First-principles data

Crystal; Space group; System; Theory; Remark; Energy of substitution [eV]
La6Sn2NO; Fm-3m; F substituting for O (FO), 1 in 4; DFT-LDA; doubtful: it includes the strain energy of another functional's geometry; 0.8
YB4; P4/mbm; Ga substituting for B (GaB) (site 1 of 3), 1 in 32; r²SCAN; -; 4.8
Ba3Ag8Ga3; P-1; La substituting for Ba (17-fold site), 1 in 6; HSE; -; -0.7
BaPdZnSb2; Cmme; P substituting for Sb (PSb) (4-fold site), 1 in 12; HSE; -; 0.5
C15 NbCo2; Fd-3m; Pb substituting for Co, 1 in 16; HSE; -; 0.7
Mg2Cd2S3Se; P3m1; Cl substituting for S (site 2 of 3), 1 in 12; LAK; doubtful: it includes the strain energy of another functional's geometry; 1.4
L12 Ni3Sn; Pm-3m; Nb substituting for Sn (NbSn), 1 in 8; r2SCAN+SOC; -; -0.7
HfTa3C4; I4/mmm; Nb substituting for Ta (NbTa) (site 1 of 2), 1 in 12; DFT-LDA; doubtful: it includes the strain energy of another functional's geometry; 0.1